Formula	Space group	Functional	Remark	Result
SrMg₂As₂ (0001)/CuPN₂ (100) interface	-	r2SCAN+rVV10	-	work of separation 2.44 J/m²; shortest interatomic distance across the interface 2.04 Å; interface dipole barrier -1.74 eV
Ti₂N (210)/PrOI (001) interface	-	r2SCAN+rVV10	-	shortest interatomic distance across the interface 2.82 Å; interface dipole barrier 0.709 eV
Cu₂GeTe₃ (010)/PbSe (100) interface, fit 3	-	r2SCAN+rVV10	-	shortest interatomic distance across the interface 2.50 Å; interface dipole barrier 0.440 eV
W₀.₅Mo₀.₅S₂/PtTe₂ bilayer	-	r2SCAN+rVV10	-	adhesion energy 15.9 meV/Å²; vdW gap width 3.57 Å; interfacial dipole step ΔV 0.0892 eV
Fm-3m Ag(100) on Cc Cu2SiSe3(010)	-	r2SCAN+rVV10 with HSE06 band edges	this method failed a lab check: a barrier's change between two metals on one substrate	Schottky barrier height for electrons 0.736 eV; Schottky barrier height for holes 0.677 eV
Li₂CuSn	F4̄3m, cubic	DFT-r2SCAN	-	K_0 58 GPa
Fm-3m Al(111) on P4/mmm NbRu(101)	-	r2SCAN+rVV10	-	work of separation 3.79 J/m²; shortest interatomic distance across the interface 2.44 Å; work function difference (film minus the substrate) -0.389 eV
β-In0.25Al0.75GaO3/β-AlGa0.5In0.5O3 interface on a (010) β-In0.25Al0.75GaO3 substrate	-	a dielectric-dependent hybrid with spin–orbit coupling	-	CBO (second layer relative to the first layer) -0.476 eV; calculated energy gap of the first layer 5.55 eV; calculated energy gap of the second layer 5.16 eV
YGa₂ (0001)/Ba₂SnO₄ (001) interface, fit 2	-	r2SCAN+rVV10	this method failed a lab check: work of separation	work of separation 0.865 J/m²
I-4 Ni3P(110) on P4/nmm BaHI(001)	-	r2SCAN+rVV10	-	shortest interatomic distance across the interface 2.61 Å; interface dipole barrier 0.682 eV
MgB₇ (001)/hexagonal MoTe₂ (0001) interface	-	r2SCAN+rVV10	-	work of separation 0.481 J/m²; shortest interatomic distance across the interface 2.82 Å; interface dipole barrier -0.215 eV
ferroelectric orthorhombic HfO₂ (100)/triclinic HfZrO₄ (001) [baddeleyite (001)] interface	-	r2SCAN+rVV10 with HSE06 band edges	-	VBO (film relative to the substrate) -0.125 eV; CBO (film relative to the substrate) 0.548 eV